Simulation summary

compound & system & functional & remark & M$_{frag}$ (atomic spheres) at 328.64 fs [μB] & M$_{frag}$ (atomic spheres) at 367.64 fs [μB] \\
\hline
(001) face of monoclinic HfO$_{2}$, reconstructed while bare and then modified by replacing O with 2 F at 8.5 per nm² & recoil ejection of HfF5 from the surface, kick along the outward normal to the group HfF5 as a whole with ligands that it shared with its neighbours, which has 1 Hf-O, 1 Hf-F and 5 F-Hf bonds to the surface and whose Hf lies 1.57 Å below the highest atom, 1.06 nm² cell at 0 K, one trajectory after a recoil of 9.425 eV, the departing fragment being the kicked atoms with any ligands that hung on them, less any that have broken away & r2SCAN molecular dynamics & may be off, as the trajectory didn't conserve energy well & 0.00 & 0.00 \\